Calculated properties

* Co3Pt2Al (P4/mmm), (110) surface, 7.6 Å film: HSE06 (remark: doubtful: it includes the strain energy of another functional's geometry) surface formation energy 1.3 J/m^2